Simulation summary

dissociation of [Fe(NH2OH)(H2O)5]³⁺ into [Fe(NH2O)(H2O)5]²⁺ and H⁺ in water, ligand, in any protonation state: hydroxylamine
functional: r²SCAN-D4/SMD//B3LYP-D4 with no outer waters and a literature proton hydration energy
remark: the same calculation in ωB97M-V/SMD missed its lab check; the method's mean absolute error on like measurements is 4.0 log units; a ligand is largely a radical, so the oxidation state is only formal
acid dissociation constant (pKa) at 25 °C: -2.6